The vacancy–Si complex (VN–SiAl) in wurtzite AlN (space group P63mc, hexagonal) (charge -3, spin 1/2, about Cs symmetry, nucleus: N with 4 Al at 1.80 to 2.17 Å, 2.97 Å from the atom with the most spin) was studied in hybrid DFT (HSE06), where its l = 1 component of the spin population in the atom's PAW sphere equals 0.017 electrons.
Within r²SCAN+rVV10, a surface O atom (bonded to 2 H and Zn; donating 2 H bonds to O; 0.6 Å above the adsorbate-free surface's top heavy atom) beside intact adsorbed HfCl4 on hydroxyl-terminated wurtzite ZnO(0001) with bridging OH at a surface density of 5.6 nm⁻² (adsorbate coverage of 0.92 per nm²) (remark: the slab has an unscreened polarization field; a bond of the surface opens) is found to have a length of the shortest oxygen–hydrogen bond of 0.99 Å, a maximum O–H bond length of 1.00 Å, a r(O-Zn) of 2.04 Å and a r(H···O) of the shortest donated H-bond of 1.71 Å.
the reaction ScCp3(g) + 1/2 Si3H8(g) → ScSi(s) + 1/2 cyclo[CH(SiH3)CHCHCHCH](g) + 5/2 CpH(g) was studied in r²SCAN+rVV10//rev-vdW-DF2 (remark: this method missed its lab check, putting depositions too far uphill), where its ΔE_elec of reaction equals 1.59 eV, its reaction Gibbs energy at 200 °C with all gaseous species at partial pressures of 1 bar equals 0.55 eV, its reaction Gibbs energy at 300 °C with all gaseous species at partial pressures of 1 bar equals 0.32 eV and its reaction Gibbs energy at 400 °C with all gaseous species at partial pressures of 1 bar equals 0.11 eV.
the reaction Al(CH3CH(CH2)CH3)3Cl* → Al(CH3CH(CH2)CH3)3* + Cl* on Al/Cu-terminated θ-CuAl2(101) was studied in rev-vdW-DF2 (remark: this method puts whole depositions too far uphill), where its ΔE_rxn (species adsorbed separately) equals -0.21 eV.